Computed values

crystal & space group & method & energy per atom referenced to the Pbcn structure [meV/atom] \\
\hline
high-temperature clinoenstatite (MgSiO$_{3}$) & - & SevenNet-0 (machine-learned potential) & 1.09 \\
α-quartz GeO$_{2}$ & P3$_{2}$21 & MACE-MPA-0+D3(BJ) (machine-learned potential) & 30.42 \\